Simulation summary

compound & space group & case & theory & average volume per atom [Å^3/atom] \\
\hline
calcium vanadium chromium boride (CaVCrB6) & #44 & +0.8% biaxial strain in the (001) plane & PET-OMAD-S (machine-learned potential) & 9 \\
ordered Mg0.5Zn0.25Hg0.25Se & #8 & -1% uniaxial strain along [100] & BEEF-vdW & 27 \\
Sc2TiO5 & Cmcm & +2.4% biaxial strain in the (001) plane & rigid-ion Morse (force field) & 13 \\
Ge3Se2Te & #10 & - & r2SCAN & 24 \\
MgRhNiIn intermetallic & #216 & - & HSE06 & 15 \\
Te2O3F2 & P-1 & - & r2SCAN+D3(BJ) & 14 \\
Ba2IrAu intermetallic & #160 & -2.4% biaxial strain in the (0001) plane & SevenNet-l3i5 (machine-learned potential) & 37 \\
silver copper bromide (AgCuBr6) & #148 & - & vdW-DF3-opt2 & 26 \\